Simulation summary

| compound | symmetry | functional | electrons per atom (filled shells, W 5d) | band centre from the Fermi level (filled shells, W 5d) [eV] | electrons per atom (filled shells, Pd 4d) | band centre from the Fermi level (filled shells, Pd 4d) [eV] | electrons per atom (filled shells, Cu 3d) | band centre from the Fermi level (filled shells, Cu 3d) [eV] |
|---|---|---|---|---|---|---|---|---|
| CuPd6W | P4/mmm | r2SCAN | 4.6 | -3.56 | 9.3 | -3.12 | 9.8 | -1.88 |